Simulation summary

Q: What does rev-vdW-DF2 give for the band of the O-H stretch of hydrogen-bonded OH bonded to Si (the higher in wavenumber of 2 such; one mode per cell) at the reacting site after the step O-H* + SiMe2(NMe2)2 → O-SiMe2(NMe2)* + HNMe2 on SiO2(101) (α-cristobalite, 4.9 single silanols/nm²) (1.6 nm² cell) (remark: such values missed their lab check in r2SCAN+rVV10; the product may have lower forms)?
A: The harmonic frequency ω is 3381 cm^-1.

Q: What does r2SCAN-D4//ωB97X-D3(BJ) give for the gas-phase dissociative electron attachment e⁻ + Ti(allyl)Cl3 → TiCl3 + allyl⁻ (remark: not checked against measurements)?
A: The thermochemical threshold at 0 K is 1.50 eV.

Q: What does rev-vdW-DF2//r2SCAN+rVV10 give for the etch step *TaO + *Cl → TaOCl(g) (the Ta is an adatom, and takes Cl from the terrace) on Ta(110) bearing 3.3 terrace Cl per nm² (1.23 nm² cell) (remark: not checked against measurements; a higher saddle may lie on the way)?
A: The E_act is 0.33 eV and the E_TS − E_products(ads) is 0.07 eV.

Task: estimate the rev-vdW-DF2 result for substitutional Ge on one Al site 4.0 Å below the Al-terminated Al3Ta(110) surface.
Answer: vertical offset of Ge above the highest atoms of the clean substrate -3.97 Å, shift of Ge from its lattice site 0.01 Å, nearest Ge–Ta separation 2.64 Å, nearest Ge–Al separation 2.89 Å, q_Bader(Ge) -0.91 e and maximum displacement of the host atoms 0.07 Å

Q: What does r2SCAN+rVV10 give for single Na atom on freestanding pristine monolayer 1T-PtS2 (remark: not checked against measurements)?
A: The energy barrier for passing through the monolayer from the landing site is 4.88 eV.

Task: estimate the GGA-PBEsol result for a 2-atom nickel cluster adsorbed on θ-TaN(0001) whose next N sites are all filled by NH (lowest heaped or upright form) (remark: an idealized termination).
Answer: r_min(Ni-Ni) within the cluster 2.12 Å, min. distance to a surface nitrogen atom 1.98 Å, Bader charge transfer from the cluster to the support (positive when the cluster loses electrons) 0.21 e, net spin magnetization of the cluster by Hirshfeld partitioning 2.3 μB and adhesion energy relative to the free cluster frozen in its supported geometry (positive = bound) 2.45 eV

Q: What does harmonic transition-state theory on optB88-vdW//rev-vdW-DF2 give for the reaction Rh(acac)(CO)2* → Rh(CH3C(O)CHC(CH2)O)(CO)2* + H* on Rh(111) precovered with 10.2 H per nm² (1.57 nm² cell, acac: acetylacetonate) (remark: the same calculation in rev-vdW-DF2 missed its lab check on clean surfaces' barriers; may be too fast, as any rise to the separated fragments isn't counted)?
A: The log10(k_1/s⁻¹), forward step, T = 200 °C is 7.9, the log10(k_1/s⁻¹), forward step, T = 300 °C is 8.7, the log10(k_1/s⁻¹), forward step, T = 400 °C is 9.2 and the log₁₀ of the reaction probability per gas-surface collision at 300 °C, without blocking by the layer is 0.0.

Task: estimate the r2SCAN+rVV10 result for a substrate-free Hf0.5Zr0.5O2 film with a thickness of 6 cation layers, cut parallel to the (011) plane of the polar Pca21 crystal (polar axis c, Hf and Zr in alternate planes, 1×2 cell, with 1 × (O²⁻ added on the positive face and O²⁻ taken off on the negative face) per 75 Å² cell) (remark: not checked against measurements).
Answer: relative polar displacement (film center/bulk, along P_bulk) 90 %, magnitude of the in-plane relative cation–anion displacement in the middle of the slab 0.149 Å and polar displacement of cations relative to anions at the film center, toward the positive surface 0.218 Å

Task: estimate the r2SCAN-D4//ωB97X-D3(BJ) result for the gas-phase dissociative ionization e⁻ + MoOCl3 → MoOCl2⁺ + Cl + 2 e⁻ (remark: not checked against measurements).
Answer: thermochemical threshold at 0 K 12.54 eV

Q: What does PBEsol + dilute-defect thermodynamics give for ZrSi (Cmcm) (0.2 at.% excess Si) (remark: the same calculation in r2SCAN missed its lab check on diffusion in compounds; a lower path may exist)?
A: The Q_eff (Zr vacancy, ∥ c, 300 °C), formation plus migration is 4.33 eV, the effective activation energy for diffusion along c via the Si antisite-vacancy pair at 300 °C (formation + migration) is 3.48 eV and the effective activation energy of Zr interstitial diffusion along the c axis at 300 °C (formation + migration) is 10.62 eV.

Task: estimate the DD-PBE0 on HSE06 geometries result for the carbon–vacancy complex (C(O)–V(O)) in monoclinic hafnium oxide (charge -1, spin 1/2, on the O site with 4 Hf at a mean 2.20 Å and the O site with 3 Hf at a mean 2.08 Å, about C1 symmetry, nucleus: Hf with 6 O at 2.09 to 2.29 Å and 1 C at 2.17 Å, 6.12 Å from the atom with the most spin).
Answer: integrated spin magnetization in the atom's Voronoi volume 0.015 electrons

Q: What does PBE0-D3(BJ) give for the gas-phase reaction Ti(OH)4 → Ti(OH)3 + OH?
A: The Ti-L bond length in the reactant (L = leaving ligand, bound through O) is 1.802 Å, the total Wiberg-Mayer bond index to the leaving ligand is 0.99, the relaxed force constant of the bond that breaks is 358 N/m, the atoms-in-molecules (AIM) charge on the leaving ligand in the reactant is -0.59 e and the vertical electronic dissociation energy (unrelaxed fragments) is 484 kJ/mol.

Q: What does ωB97M-V//ωB97X-D3(BJ) give for the gas-phase dissociation AlMe(OMe)2 → Al(OMe)2 + CH3 (remark: not checked against measurements)?
A: The BDE at 0 K is 3.72 eV.

Task: estimate the RPBE//r2SCAN+rVV10 result for the reaction ethanedithiol → C2H5S2* + H* (by C-H scission; ethanedithiol = 1,2-ethanedithiol) on clean Ru(0001) (1.01 nm² cell) (remark: r2SCAN+rVV10 missed its lab check on barriers).
Answer: ΔE‡ (from the adsorbed state) 0.67 eV and E_TS relative to the separated reactants -0.36 eV

Task: estimate the ωB97M-V//PBE0-D3(BJ) result for the gas-phase reaction AlMe2(NEtMe) → AlHMe2 + MeN=CHMe (remark: not checked against measurements).
Answer: ΔrH(298 K) 167.5 kJ/mol, Δ_rG (298 K, 1 bar) 117 kJ/mol, Δ_rG (500 K, 1 bar) 81 kJ/mol and Δ_rG (700 K, 1 bar) 45 kJ/mol

Q: What does PBE0-D3(BJ) on r2SCAN+rVV10 geometries give for the reaction Si-O + HCl → Si-Cl + H-O of one molecule with one Si-O bond in OSG network (SiCOH) of composition Si32C16O48H32 whose bridging units are 25% CH2 (at one 1.62 Å bond picked as typical, with the attacked Si bonded to 4 O, and the leaving O to 2 Si at an angle of 144° to the bond) (remark: the glass is a bond-switching model; the attacked bond doesn't fully break)?
A: The computed Γ-point band gap of the cell at the transition state is 6.91 eV and the computed zone-centre energy gap of the cell at the product geometry is 7.02 eV.

Q: What does PBE0-D3(BJ)//ωB97X-D3(BJ) give for the gas-phase dissociative electron attachment e⁻ + IrCp(C2H4)(CO) → IrCp(C2H4)⁻ + CO (remark: not checked against measurements)?
A: The thermochemical threshold at 0 K is 1.95 eV.

Q: What does rev-vdW-DF2 give for an ordered monolayer of the sulfonic acid C12H26O3S (R-SO3H → RSO3* + ½ H2, R = dodecyl) on clean Cu(111) (remark: not checked against measurements; a small difference, which magnifies errors)?
A: The differential reaction energy per molecule from 3.64 to 4.55 molecules/nm² (negative = favorable) is -2.3 eV and the differential reaction energy per molecule from 4.55 to 5.21 molecules/nm² (negative = favorable) is -1.4 eV.

Task: estimate the transition-state theory with Eckart tunneling on PBE0-D3(BJ)//ωB97X-D3(BJ) result for the abstraction ZnCl2(g) + CH3(g) → ZnCl(g) + CH3Cl(g).
Answer: log10 k at 100 °C (high-pressure limit, k in cm³ molecule⁻¹ s⁻¹) -22.7, log10 k at 200 °C (high-pressure limit, k in cm³ molecule⁻¹ s⁻¹) -20.3, log10 k at 300 °C (high-pressure limit, k in cm³ molecule⁻¹ s⁻¹) -18.7 and log10 k at 400 °C (high-pressure limit, k in cm³ molecule⁻¹ s⁻¹) -17.6

Task: estimate the HSE result for Ti on In's site next to interstitial O in bixbyite In2O3 (Ia-3) (charge 0, spin 1/2, on the In site with 6 O at a mean 2.19 Å, about C1 symmetry, nucleus: Ti with 7 O at 1.85 to 2.23 Å, part of the defect, 1.85 Å from the atom with the most spin) (remark: not checked against measurements; this charge is never the stable one).
Answer: ⁴⁷Ti QCC -38.5 MHz and quadrupole asymmetry parameter 0.23

Task: estimate the scalar-relativistic r2SCAN result for an isolated system of one neutral tellurium atom and one neutral platinum atom (lowest electronic state found, classical scattering by the repulsive part of the potential, by centre-of-mass energy) (remark: not checked against measurements).
Answer: cross section for momentum transfer at an energy of 100 eV 5.68 Å², cross section for momentum transfer at an energy of 300 eV 3.82 Å², cross section for momentum transfer at an energy of 1000 eV 2.21 Å² and cross section for momentum transfer at an energy of 3000 eV 1.25 Å²

Task: estimate the HSE06-D3(BJ)//r2SCAN+rVV10 result for tricarbonyl(trimethylenemethane)ruthenium adsorbed on a full inhibitor layer of trimethoxy(propyl)silane (bound by Si(nPr)(OMe)3 + H* → SiC5H13O2* + CH4O; 2.0 per nm²), less one molecule per cell, on OH-terminated amorphous TiO2 (4.1 OH nm⁻²) (1.46 nm² cell) (remark: not checked against measurements; one patch of a glass that a learned potential made).
Answer: non-dissociative adsorption energy (negative if bound) -0.92 eV

Q: What does r²SCAN give for the boron–vacancy complex (B(Si)–V(N)) in beta-silicon nitride (P63/m) (charge +2, on the N site with 3 Si at 1.73 Å, atom: N with 1 B at 1.47 Å and 2 Si at 1.76 Å, 1.5 Å from the defect)?
A: The ground-state Bader charge of N is -2.27 e and the Δq_Bader(N) relative to the pristine bulk is 0.04 e.

Q: What does ωB97M-V/SMD//B3LYP-D4 give for the aqueous cleavage of the Ge-Ge bond of GeH2F-GeH3 (a cluster model of germanium) by F⁻ (3 further explicit waters, etchant at 1 mol/L, direct path with no adduct) (remark: this method missed its lab check; the change with temperature is unreliable; ωB97M-V's barriers for Ge and SiGe are far above those from measured etch rates)?
A: The maximum Gibbs energy rise from the reactants or any minimum to a later transition state at 80 °C is 138.2 kJ/mol and the log10 of the pseudo-first-order Eyring rate constant per bond in s⁻¹ at 80 °C and 1 mol/L etchant is -7.6.